DFT results

Crystal & Space group & System & experiment & Functional & Remark & Result \\
\hline
LuScO$_2$Br$_2$ & P4mm & - & - & TASK & doubtful & m$_h$* (harmonic average over directions) 1.009 m₀ \\
orthorhombic ordered In$_{0.2}$Ga$_{0.2}$Al$_{0.6}$Sb & Imm2 & - & - & revPBE+D3(BJ) & - & m$_h$* (harmonic average over directions) 0.123 m₀ \\
RbK5I6 & C2/m, No. 12 & - & - & PBE+D3(BJ) & - & m$_h$* (harmonic average over directions) 1.003 m₀ \\
cesium magnesium bromide & P6$_3$/mmc & - & - & PBE+D3(BJ) & - & m$_h$* (harmonic average over directions) 1.330 m₀ \\
alpha-alumina & - & -3.6% biaxial strain in (0001), no Poisson relaxation & - & LAK & - & m$_h$* (harmonic average over directions) 1.250 m₀ \\
Mg3Cd3S4Se2 & Cm & +3.38% shear strain between [010] and [001] & - & DFT-PBEsol & - & m$_h$* (harmonic average over directions) 0.484 m₀; elastic strain energy 2.689 meV/atom; σ$_{shear}$ 1.301 GPa \\
GaAl6As7 & R3m & - & - & DFT-PBE & - & m$_h$* (harmonic average over directions) 0.214 m₀ \\
CdBe4STe4 & Imm2 & - & - & DFT-PBEsol & - & m$_h$* (harmonic average over directions) 0.287 m₀ \\
calcium metaniobate & P4$_2$/mnm & - & - & rSCAN & - & m$_h$* (harmonic average over directions) 2.396 m₀ \\
rhombohedral cadmium metastannate & - & - & - & DFT-PBE & doubtful & m$_h$* (harmonic average over directions) 2.571 m₀ \\
LiLaV2O7 & I-4m2 & +1% uniaxial strain along [110] & - & DFT (r2SCAN) & doubtful & m$_h$* (harmonic average over directions) 1.304 m₀ \\
B2 thallium chloride & - & - & hole mass = 0.98 m_e (CsCl structure, along perpendicular, polaron mass, X point) & DFT-PBEsol & - & m$_h$* (harmonic average over directions) 0.354 m₀ \\